Computed values

Q: What does PBEsol give for the Yb-Ru-In compound YbRuIn2 [Cmcm]?
A: The N(E) within ~0.2 eV of EF is 1.929 states/eV per atom.

Task: estimate the M08-HX result for Al5Ga3As6Sb2 [Cm].
Answer: theoretical Eg 3.45 eV

Q: What does MACE-MPA-0 (machine-learned potential) give for Fe2CrCSn [P4/mmm] (remark: without LO-TO splitting)?
A: The ω_max(Γ) is 548 cm⁻¹.

Task: estimate the r2SCAN result for Sr2CuO2Cl2 [I4/mmm] (+1% uniaxial strain along [110]).
Answer: N(E) within ~0.2 eV of EF 0.123 states/eV per atom, strain energy Es 0.777 meV atom⁻¹ and uniaxial stress (tension positive) 1.504 GPa

Task: estimate the PBEsol result for GaH3 [R-3c] (at 10 GPa).
Answer: cell volume per atom 6.9 A^3/atom

Q: What does r2SCAN give for ZnCdSi2As4 [I-4]?
A: The formation energy per atom is -0.23 eV per atom.

Q: What does HSE06 give for CuAgB2Se4 [I-4] (+1.5% biaxial strain in the (001) plane, other dimensions held)?
A: The theoretical Eg is 2.70 eV.

Q: What does WC give for La2Ni2SnSiAs2 [P4mm]?
A: The formation energy per atom is -0.80 eV per atom.